Within r2SCAN, the Th2Tl(111) surface in I4/mcm is found to have a WF of 3.42 eV.

Within r2SCAN, the Y2Rh2In(112) surface in Immm is found to have a WF of 3.56 eV.

Within r2SCAN, the Fe5Co(110) surface in Cmmm is found to have a WF of 4.21 eV.

The (101) surface of LaAgSb2 in P4/nmm was studied in r2SCAN+rVV10, where its WF equals 4.50 eV.

Within r2SCAN, the Ti3H2(110) surface in Immm is found to have a WF of 4.26 eV.

Within r2SCAN, the (111) surface of Si3C in P-4m2 is found to have a WF of 4.73 eV.

the SrPtSi(201) surface in P213 was studied in r2SCAN, where its WF equals 3.45 eV.

the MoSi2-type Ti2Zn(110) surface was studied in r2SCAN, where its WF equals 4.37 eV.

Within r2SCAN+rVV10, the Ta4Ga2N(120) surface in Pbam is found to have a WF of 4.47 eV.

Within r2SCAN+rVV10, the Hf2NbIn(221) surface in Cmcm is found to have a WF of 4.36 eV.

the YSc2Mg2(100) surface in Cmcm was studied in r2SCAN, where its WF equals 3.17 eV.

the Sr2Ir3O8(0001) surface in R-3m was studied in r2SCAN, where its WF equals 1.85 eV.

Within r2SCAN, the YPt2B(11-20) surface in P6222 is found to have a WF of 3.96 eV.

Within r2SCAN, the NbGe(210) surface in P213 is found to have a WF of 4.40 eV.

the half-Heusler MgNiSb(110) surface in F-43m (spin-unpolarized) was studied in r2SCAN, where its WF equals 4.26 eV.

the Mn2FeGa3(110) surface in Cmce was studied in r2SCAN, where its WF equals 4.37 eV.

Within r2SCAN, the (131) surface of Ba5YO6 in C2/m is found to have a WF of 2.65 eV.

the Mg2ZrIr3(132) surface in Cmmm was studied in r2SCAN, where its WF equals 4.35 eV.

Within r2SCAN+rVV10, the CsAu2Bi2(101) surface in C2/m is found to have a WF of 2.80 eV.

the Zr2Ge(312) surface in I4/mcm was studied in r2SCAN, where its WF equals 3.77 eV.

the YMg10Ag2(021) surface in Fmmm was studied in r2SCAN, where its WF equals 3.67 eV.

Within r2SCAN+rVV10, the Sr2PdCu(100) surface in P21/m is found to have a WF of 2.24 eV.

the Zr5Sn3O(11-22) surface in P63/mcm was studied in r2SCAN, where its WF equals 3.80 eV.

Within r2SCAN, the Zr4PdGa(310) surface in I422 is found to have a WF of 3.79 eV.

Within r2SCAN, the YRh5(11-21) surface in P6/mmm is found to have a WF of 4.51 eV.

the LiHfAl6(111) surface in P4/mmm was studied in r2SCAN, where its WF equals 4.12 eV.

the GdMg2Au(041) surface in Cmcm was studied in r2SCAN, where its WF equals 3.22 eV.

Within r2SCAN, the YIrSi(201) surface in Pnma is found to have a WF of 3.57 eV.

Within r2SCAN, the Ti3Nb2C4(101) surface in C2/m is found to have a WF of 4.19 eV.

Within r2SCAN, the MgCu2Ga3(015) surface in Immm is found to have a WF of 4.04 eV.

the Hf3BN2(103) surface in Immm was studied in r2SCAN, where its WF equals 3.19 eV.

the Ca2Ir(110) surface in I4/mcm was studied in r2SCAN, where its WF equals 2.64 eV.